DFT (r2SCAN) gives CsCl-type MnV a crystal density of 6.68 g cm⁻³, an E_compound − E_competing phases of -57 meV/atom, a cohesive energy of 4.17 eV/atom and a total density of states (TDOS) at EF of 0.62 per eV per atom. DFT (PBEsol) predicts that TcRh3 intermetallic in P6_3/mmc has a crystal density of 12.39 g cm⁻³ and a total density of states (TDOS) at EF of 1.01 per eV per atom.